Computed values

two-step (AB) thermal ALD of Ru on single-crystal Ru(0001), A = RuCl4, B = H2O, doses: 10 Pa for 2 s then 100 Pa for 10 s, with 5 s purges by a mean-field microkinetic model on optB88-vdW//rev-vdW-DF2 (worse than guessing on published processes) (remark: this model missed its lab check; no growth of Ru, with solid RuO2 favoured; that may be false, as this functional puts deposition too far uphill) → net Ru deposition per ALD cycle at 200 °C 0.00 atoms/nm²